DFT results

zircon (O4SiZr), fluorine hopping between interstitial positions, path: the lowest for long-range travel along one line, charge -1 by HSE06 (remark: not checked against measurements) → activation barrier for hopping 0.06 eV